Simulation summary

| Compound | Space group | Theory | Result |
|---|---|---|---|
| Sc2AlSnC | P4/mmm | r2SCAN | density of states at the Fermi level with spin-orbit coupling 0.49 per eV per atom |
| Sr₃Au₂As₄ | C2/m, No. 12 | r²SCAN+rVV10 | density of states at the Fermi level with spin-orbit coupling 0.10 per eV per atom |
| SrAg3Au2 | P6/mmm | r2SCAN | density of states at the Fermi level with spin-orbit coupling 0.35 per eV per atom |
| Ce5AcN6 | C2/m | r2SCAN | density of states at the Fermi level with spin-orbit coupling 0.90 per eV per atom |
| InHfTe₂ | P3̄m1, No. 164 | r²SCAN+rVV10 | density of states at the Fermi level with spin-orbit coupling 0.37 per eV per atom |
| Ca₂LaAu | Cmcm, No. 63 | r2SCAN | density of states at the Fermi level with spin-orbit coupling 1.00 per eV per atom |
| ZrNi₅Pt₆ | Cmmm, No. 65 | r2SCAN | density of states at the Fermi level with spin-orbit coupling 0.88 per eV per atom; E_coh with spin-orbit coupling 5.30 eV atom⁻¹ |
| Y₄IrTe₂Se | P2/m, No. 10 | r²SCAN+rVV10 | density of states at the Fermi level with spin-orbit coupling 0.57 per eV per atom |
| TiPdAuZn | F4̄3m, No. 216 | r2SCAN | density of states at the Fermi level with spin-orbit coupling 0.72 per eV per atom |
| Ca₂Ag₂Au₃ | C2/m, No. 12 | r2SCAN | density of states at the Fermi level with spin-orbit coupling 0.30 per eV per atom |
| Ca₃Pt₄Si₄ | Immm, No. 71 | r2SCAN | density of states at the Fermi level with spin-orbit coupling 0.48 per eV per atom; E_coh with spin-orbit coupling 5.08 eV atom⁻¹ |
| Sc₆Te₃Se₂S | C2/m, No. 12 | r2SCAN | density of states at the Fermi level with spin-orbit coupling 0.13 per eV per atom |
| Ti₂NiIr₂AuAl₂ | P4̄m2, No. 115 | r2SCAN | density of states at the Fermi level with spin-orbit coupling 0.32 per eV per atom |
| Hf5FeZn4 | P4/mmm | r2SCAN | density of states at the Fermi level with spin-orbit coupling 0.36 per eV per atom; E_coh with spin-orbit coupling 4.29 eV atom⁻¹ |
| Y₂VPt₉ | P4/mmm, No. 123 | r2SCAN | density of states at the Fermi level with spin-orbit coupling 0.68 per eV per atom; E_coh with spin-orbit coupling 5.76 eV atom⁻¹ |
| Mg₃Pt₃In₂ | P6₃/mcm, No. 193 | r2SCAN | density of states at the Fermi level with spin-orbit coupling 0.37 per eV per atom |
| Ni6RuPt5 | Immm | r2SCAN | density of states at the Fermi level with spin-orbit coupling 1.13 per eV per atom; E_coh with spin-orbit coupling 5.00 eV atom⁻¹ |
| HfTa₃Ga₂ | Fmm2, No. 42 | r2SCAN | density of states at the Fermi level with spin-orbit coupling 0.52 per eV per atom |
| La₈Sb₄AsTe₃ | R3̄m, No. 166 | r²SCAN+rVV10 | density of states at the Fermi level with spin-orbit coupling 0.40 per eV per atom |
| NbPt3Al2 | P4/mmm | r2SCAN | density of states at the Fermi level with spin-orbit coupling 0.46 per eV per atom; E_coh with spin-orbit coupling 5.71 eV atom⁻¹ |
| Ca₂TiPt₄Ga₃ | P4̄m2, No. 115 | r2SCAN | density of states at the Fermi level with spin-orbit coupling 0.52 per eV per atom |
| Hf₃Pd₅ | P4/mmm, No. 123 | r2SCAN | density of states at the Fermi level with spin-orbit coupling 0.43 per eV per atom |
| Fe₂Ir₄GaAl | P4/mmm, No. 123 | r2SCAN | density of states at the Fermi level with spin-orbit coupling 0.50 per eV per atom |
| Cs2TeBr | Cmcm | r²SCAN+rVV10 | density of states at the Fermi level with spin-orbit coupling 0.09 per eV per atom |
| SrMnIrP₂ | I4̄m2, No. 119 | r2SCAN | density of states at the Fermi level with spin-orbit coupling 0.28 per eV per atom |
| CaTaRu2 | P4/mmm | r2SCAN | density of states at the Fermi level with spin-orbit coupling 0.40 per eV per atom; E_coh with spin-orbit coupling 5.67 eV atom⁻¹ |
| Fe₇Pt | Im3̄m, No. 229 | r2SCAN | density of states at the Fermi level with spin-orbit coupling 0.36 per eV per atom; E_coh with spin-orbit coupling 4.79 eV atom⁻¹ |
| TaPt6Ag | P4/mmm | r2SCAN | density of states at the Fermi level with spin-orbit coupling 0.73 per eV per atom |
| HfPt₅Zn₄ | P4/mmm, No. 123 | r2SCAN | density of states at the Fermi level with spin-orbit coupling 0.40 per eV per atom; E_coh with spin-orbit coupling 4.43 eV atom⁻¹ |
| Ta₃FeB₇ | Cmcm, No. 63 | r2SCAN | density of states at the Fermi level with spin-orbit coupling 0.23 per eV per atom; E_coh with spin-orbit coupling 7.01 eV atom⁻¹ |
| TaRuRhCu | F4̄3m, No. 216 | r2SCAN | density of states at the Fermi level with spin-orbit coupling 1.07 per eV per atom; E_coh with spin-orbit coupling 6.00 eV atom⁻¹ |
| PtCuAg₂ | R3m, No. 160 | r2SCAN | density of states at the Fermi level with spin-orbit coupling 0.34 per eV per atom |